Calculated properties

Compound & Space group & Case & expt. & Theory & Remark & Result \\
\hline
tetragonal Rb₂SeBr₄ & I4/mmm, #139 & - & - & BLYP & - & volume 44.3 Å^3/atom \\
monoclinic Mg₃PBrI₂ & Pm, #6 & - & - & PBEsol+D3(BJ) & doubtful: it includes the strain energy of another functional's geometry & formation energy from the elements -1.08 eV per atom \\
3R-silver aluminate & - & - & - & PBEsol on HSE06 bands + SOC & - & orientation-averaged electron mobility at 300 K 102.9 cm²/(V s); μe in the basal plane at 300 K 61.51 cm²/(V s); electron mobility parallel to c at 300 K 185.8 cm²/(V s); longitudinal electron mobility (parallel to stress, 300 K) 61.51 cm²/(V s); mean electron mobility transverse to the applied stress at 300 K 123.6 cm²/(V s); direction-averaged hole drift mobility at 300 K 15.78 cm²/(V s) \\
tetragonal HfNi₂Si₂ & I4/mmm, #139 & +1% uniaxial deformation along [001] & - & DFT-r2SCAN & - & volume 13.4 Å^3/atom \\
MoSi & Cmcm & - & - & DFT-PBEsol & - & room-temperature resistivity 21.1 micro-ohm cm \\
Cu3Sn & I4/mmm & on the lattice of Cu3Ge & unstrained Cu3Sn (phase not stated): band gap = 0 eV (a metal, no gap) & DFT-HSE06 & - & computed band-gap energy 0.00 eV \\
monoclinic BeMg₃SeTe₃ & Cm, #8 & - & - & DFT-PBEsol & - & direction-averaged hole mass mh (harmonic mean) 0.499 m_0; Voigt–Reuss–Hill shear modulus 14.80 GPa; Hill Young's modulus EH 39.74 GPa; νH 0.343; speed of sound (longitudinal, polycrystalline) 3.949 km/s \\
tetragonal Al₂CTe & I-42d, #122 & - & - & DFT-r2SCAN & - & volume 18.7 Å^3/atom \\
tetragonal LiKMoO₄ & I-4, #82 & - & - & DFT-r2SCAN & without LO-TO splitting & maximum zone-center phonon frequency (no LO-TO splitting) 922 1/cm \\
monoclinic ordered MgYCuAs₁.₅P₀.₅ & Cm, #8 & - & - & PET-MAD-S 1.6 (machine-learned potential) & - & formation energy from the elements -1.01 eV per atom \\
Ta2Si3Ge5 & R3m & - & - & DFT-HSE06 & doubtful: it includes the strain energy of another functional's geometry & formation energy from the elements 0.53 eV per atom \\
orthorhombic BeTe (beryllium telluride) & Cmc2₁, #36 & - & BeTe (zinc blende, F-43m): band gap = 2.8 eV (300 K, indirect, optical reflection) & DFT-r2SCAN & - & computed band-gap energy 2.57 eV \\